- Fe8Pt (100) surface (space group #139), 12.8 Å film: PBEsol+DMFT largest long-lived d-shell local moment in the paramagnetic state 2.721 μB, maximum equal-time d-shell moment 2.883 μB
- cadmium monoxide (110) surface (space group #223), 8.8 Å film: MACE-MPA-0 (machine-learned potential) surface energy σ 0.45 J/m² [experiment: CdO (Fm-3m): mean surface energy 0.5 J/m² (rough surface enthalpy from heat of dissolution of powder, heat of solution calorimetry)]
- Y3NiIn2Ga3 (space group P-62m), (10-10) surface, 6.1 Å film: MACE-MPA-0 (machine-learned potential) surface energy σ 0.83 J/m²
- Au3Bi3In2 (space group #47): HISS (remark: doubtful: it relaxed to a cell whose proportions differ from the given one's by over 8%) theoretical E_gap 0.00 eV
- B2Mg2NiRh5 (space group #127), neutral missing Ni atom, 40-atom cell, from the pure elements: LDA (remark: doubtful: it includes the strain energy of another functional's geometry) formation energy E_f 1.46 eV
- wolframite-type scandium orthotantalate, Ag dopant on a Sc site, 25% Ag: r2SCAN net magnetic moment of the simulation cell (spin only) 2 μB, highest spin moment of any atom 0.810 μB
- GaMg2N4P (space group #31), S dopant on a N site (site 3 of 3), 1 in 16: PBEsol substitutional energy 2.35 eV
- O3TiV (space group #1): WC (remark: not the ground state) near-Fermi-level density of states (DOS, window half-width ≈ 0.4 eV) 0.560 states/eV per atom, electron spin polarization in an energy window around EF 20.26 %, highest spin moment of any atom 1.754 μB
- LaRhSn3 (space group I4mm), neutral La vacancy, 25-atom cell: r2SCAN near-Fermi-level density of states (DOS, window half-width ≈ 0.4 eV) 0.378 states/eV per atom
- GaInP2 (010) surface (space group #26), 13.9 Å film: PBEsol E_vac − E_VBM 5.04 eV
- SnTa5 (010) surface (space group #65), 13.7 Å film: r2SCAN near-Fermi-level density of states (DOS, window half-width ≈ 0.2 eV) 0.861 states/eV per atom
- CdO6Zn5 (space group #157), neutral missing O atom (site 3 of 3), 36-atom cell, from the pure elements: HSE06 (remark: doubtful: it includes the strain energy of another functional's geometry) formation energy E_f 3.60 eV
- C2SiTi2W (space group #156), Mn dopant on a Ti site (site 3 of 4), 1 in 16: r²SCAN+rVV10 (remark: doubtful: the cells may differ in a second way, such as a distortion that only some of them made, so their differences needn't come from the stated change) near-Fermi-level density of states (DOS, window half-width ≈ 0.4 eV) 0.384 states/eV per atom
- HgZn2SeTe2 (space group Pm), neutral H interstitial, 24-atom cell: r2SCAN theoretical largest eigenvalue gap in the neighborhood of the Fermi level 0.513 eV, theoretical energy of the lowest unoccupied state relative to the highest occupied state 0.000 eV
- Ge3Hf5N (space group #193): PBEsol near-Fermi-level density of states (DOS, window half-width ≈ 0.4 eV) 0.389 states/eV per atom
- Cu2GeO4 (space group #15), B dopant on a Ge site, 1 in 4: HSE06 theoretical largest eigenvalue gap in the neighborhood of the Fermi level 2.625 eV, theoretical energy of the lowest unoccupied state relative to the highest occupied state 0.000 eV
- Hf4AuS8 (space group I-4m2), neutral Au-on-Hf antisite, 26-atom cell: PBEsol near-Fermi-level density of states (DOS, window half-width ≈ 0.4 eV) 0.203 states/eV per atom
- GaI5Na4 (100) surface (space group #12), 13.1 Å film: vdW-DF2 E_vac − E_VBM 5.18 eV
- BTeZr2 (space group #194): PBEsol formation energy -0.88 eV/atom
- CdHgOSe (space group #29), Au dopant on a Hg site, 1 in 8: r2SCAN (remark: doubtful: it includes the strain energy of another functional's geometry) substitutional energy 1.20 eV
- MoPt3 (space group #47), Ni dopant on a Pt site (next to 4 Mo and 8 Pt), 8.33% Ni: HSE03 (remark: doubtful: the cells may differ in a second way, such as a distortion that only some of them made, so their differences needn't come from the stated change) near-Fermi-level density of states (DOS, window half-width ≈ 0.4 eV) 0.611 states/eV per atom
- TaPd3 (space group P21/m): HISS near-Fermi-level density of states (DOS, window half-width ≈ 0.4 eV) 0.312 states/eV per atom
- caesium tetrachloropalladate(II) (space group #123), Rb dopant on a Cs site, 25% Rb: evGW0@r²SCAN theoretical largest eigenvalue gap in the neighborhood of the Fermi level 5.121 eV, theoretical energy of the lowest unoccupied state relative to the highest occupied state 5.121 eV
- ScAl3Se4Te2 (space group C2): r2SCAN highest Γ-point phonon frequency of the simulation cell 340.5 cm^-1